DFT results

At the r²SCAN level, CuAgInGaO4 (P3m1, #156) (remark: doubtful: so small a gap may close between the k-points) shows a calculated band gap of 0.10 eV. According to HSE06, Sr2ZrTiO6 (P4mm, #99) has a calculated band gap of 3.41 eV.